rev-vdW-DF2//r²SCAN+rVV10 gives the reaction 1/2 Br2(g) → Br(surface) on Br/Au(100) with 3.0 Br atoms nm⁻² adsorbed on the originally clean surface (1.34 nm² supercell) (remark: r2SCAN+rVV10 missed its lab check) a mean ΔE_rxn from zero up to this coverage of -1.28 eV and an average reaction energy from 0.7 per nm² to this coverage of -1.29 eV. HISS gives C on O's site next to interstitial H in monoclinic HfO2 (space group P21/c) (on the O site with 4 Hf neighbours at a mean 2.20 Å, net spin 1 μB at charge -2 and 0 μB at charge -3) (remark: one charge is never the lowest (negative U); the pair isn't bound at some charges; such barriers missed their lab check, and real ones can be far lower) a classical electron-capture energy barrier from the crossing of the configuration-coordinate curves, initial charge -2 of 0.68 eV and a non-radiative electron-capture barrier by Marcus theory, starting from charge state -2 of 0.67 eV.